Crystal & Space group & Functional & Lowest optical phonon at the zone centre (negative if imaginary) [cm⁻¹] \\
\hline
Fe-Co-Pt compound FeCo3Pt2 & P3m1 & EAM (force field) & 23.50 \\